Calculated properties

[vdW-DF-cx] rhombohedral cesium osmium fluoride CsOsF₆ (No. 148), +3% uniaxial strain along [1-100], other dimensions held: largest spin moment on one atom = 2.166 μB
[HSE06] trigonal molybdenum germanide Mo₂Ge (No. 162) (remark: doubtful: it relaxed to a cell whose proportions differ from the given one's by over 8%): volume = 18.3 Å³ per atom